First-principles data

[TPSS] Ga5As3Sb2 (space group I-4m2), neutral Sb vacancy, 30-atom cell: theoretical largest gap near EF = 0.263 eV, theoretical E_gap (HOMO-LUMO) = 0.000 eV [measured: GaAs0.6Sb0.4 (alloy, F-43m): band gap = 0.95 eV (298 K, E0 transition; flash-evaporated films and bulk samples, optical measurement)]
[HISS] In1 Mo1 O4(010) surface (space group Cmmm, No. 65), 13.6 Å film (remark: doubtful: the run may have ended in a false, metastable or unconverged electronic or spin state): maximum spin magnetic moment on a single atom = 0.734 μ_B
[AM05] Ag2 Fe1 La5(010) surface (space group Pbam, No. 55), 12.2 Å film: electronic density of states near the Fermi level (within about 0.2 eV) = 0.973 states/eV per atom
[rev-vdW-DF2] As4 Ga3 In3 Sb2 (space group Pm, No. 6), neutral Ga on the Sb site (next to 1 Ga and 3 In), 24-atom cell: theoretical E_gap (HOMO-LUMO) = 0.000 eV
[DFT-r2SCAN] C1 Ga2 Ti6(111) surface (space group Fm-3m, No. 225), 4.7 Å film: net magnetization = 0.89 μ_B/atom
[vdW-DF2] Ba1 Ca3 Pd1(10-10) surface (space group P6_3/mmc, No. 194), 7.0 Å film: vacuum work function = 2.88 eV
[DFT-r2SCAN] C1 Nb2 (space group Pbcn, No. 60), Cr dopant on a Nb site, 1 in 16: electronic density of states near the Fermi level (within about 0.4 eV) = 0.457 states/eV per atom
[DFT-HSE06] Ag2 Hg1 S3 Se1 Si1 (space group Cm, No. 8): heat of formation = -0.40 eV/atom
[DFT-PBEsol] As1 Na2 Rb1 (space group Pmmn, No. 59): VRH shear modulus G = 9.05 GPa, modulus of elasticity (Hill average) = 22.78 GPa, highest Gamma-point phonon wavenumber of the calculated cell = 210.6 cm-1, Poisson's ratio νH in the Hill approximation = 0.258, longitudinal sound speed in the polycrystalline material = 3.179 km s⁻¹, polycrystalline transverse sound velocity = 1.815 km s⁻¹
[DFT-r2SCAN] Au1 Ti1, (100)-oriented slab, about 14 Å thick, with Ag for the outermost Au (remark: doubtful): vacuum work function = 4.24 eV
[r²SCAN-L] In2 Ir1 (space group Fm-3m, No. 225), neutral native Ir interstitial, 24-atom cell: electronic density of states near the Fermi level (within about 0.4 eV) = 0.431 states/eV per atom
[SOGGA] Au1 Cu1 Rh2 Sc4 (space group R-3m, No. 166): electronic density of states near the Fermi level (within about 0.2 eV) = 0.612 states/eV per atom
[DFT-r2SCAN] Al3 Co1 Rh1 Ru1 (space group P3m1, No. 156), Si dopant on an Al site (next to 6 Al, 3 Co, 2 Rh and 3 Ru), 1 in 18: electronic density of states near the Fermi level (within about 0.4 eV) = 0.217 states/eV per atom
[DFT-r2SCAN] Ca3 Cu1 Pd1(010) surface (space group P2_1/m, No. 11), 6.3 Å film: theoretical bandgap = 0.00 eV
[DFT-PBEsol] rock-salt ThN(001) surface, 12.8 Å film: vacuum work function = 1.78 eV [measured: ThN (Fm-3m): work function = 3.1 eV]
[DFT-r2SCAN] Cu2PbS2Se (space group Cm): V/N = 22.1 Å³/atom